Crystal & Symmetry & System & Theory & Remark & Result \\
\hline
silicon carbide & P6$_{3}$mc & C replacing Si at the C-core 30-degree Shockley partial dislocation in the basal plane, 4H polytype, Burgers vector 1/3⟨1-100⟩, line along ⟨11-20⟩, glide plane (0001), core structure: glide set, with its core atoms paired along the line, one defect per 12.3 Å of line & HSE06 on r2SCAN geometries & the same calculation in r2SCAN missed its lab check in Si & binding energy to the dislocation in charge state 0 (positive = attractive) 0.64 eV \\
Si & Fd-3m & interstitial Au at the perfect 60° dislocation, Burgers vector 1/2⟨110⟩, line along ⟨110⟩, glide plane (111), core structure: glide set, with a 5/7 ring and its core atoms paired along the line, one defect per 15.4 Å of line & DFT-r2SCAN & this method missed its lab check & binding energy to the dislocation in charge state 0 (positive = attractive) 2.08 eV; binding energy to the dislocation in charge state -1 (positive = attractive) 2.60 eV \\
gallium nitride & P6$_{3}$mc & Ga-site Cr at a full basal ⟨a⟩ screw dislocation, Burgers vector 1/3⟨11-20⟩, line along ⟨11-20⟩, core structure: shuffle set, in the middle of a six-membered ring, one defect per 12.7 Å of line & HSE06 on r2SCAN geometries & the same calculation in r2SCAN missed its lab check in Si & dislocation binding energy with the Fermi level at the middle of the band gap, positive if attractive, defect charge +1 in the bulk and 0 at the dislocation core 0.66 eV; binding energy to the dislocation in charge state +1 (positive = attractive) 0.31 eV; binding energy to the dislocation in charge state 0 (positive = attractive) 1.07 eV \\
gallium arsenide & F$\bar{4}$3m & Se_As substitutional defect at a 30° Shockley partial with Ga core, Burgers vector 1/6⟨112⟩, line along ⟨110⟩, glide plane (111), core structure: glide set, with its core atoms paired along the line, one defect per 16.0 Å of line & DFT-r2SCAN & this method missed its lab check in Si; includes the potential of a charged line, which depends on the cell & E$_{b}$ to the dislocation (E$_{b}$ > 0 attractive), E$_{F}$ − E$_{VBM}$ = 0.18 eV 0.35 eV; E$_{b}$ to the dislocation (E$_{b}$ > 0 attractive), E$_{F}$ − E$_{VBM}$ = 0.88 eV 0.35 eV \\